DFT results

When the barium nickel silicide BaNiSi$_2$ (Cmcm) is calculated with DFT-r2SCAN, the volume is 20.4 Å3/atom. We ran r²SCAN+rVV10 on InSbS (C2/m) and found that its volume is 29.5 Å3/atom.